DFT results

rhombohedral chromium rhodium carbide Cr2RhC [R3m, No. 160]
functional: r²SCAN
volume: 10.9 Å3/atom

orthorhombic barium titanium iridium oxide Ba4Ti2IrO10 [Cmce, No. 64]
functional: r²SCAN
volume: 14.9 Å3/atom

HoZn5 [P63/mmc]
functional: r²SCAN
volume: 16.5 Å3/atom

rhombohedral Cs2CeGe2O6 [R-3m, No. 166]
functional: r2SCAN+U
volume: 18.2 Å3/atom